Calculated properties

With TASK, we obtain for the O interstitial near the SiO2/4H-SiC(11-20) interface (amorphous SiO2 layer, 0.8 Å away from interface 1, bonded to 2 silicon atom(s) when the charge is 0 and 2 when it is -2) (remark: one site in one model; includes a wider rearrangement of the stack; the defect moves or rebonds away from this site; not converged with the cell's size; its depth differs with its charge; the same calculation in HSE06 missed its lab check) a thermodynamic transition level ε(0/-2) relative to the 4H-SiC valence band maximum of 1.54 eV.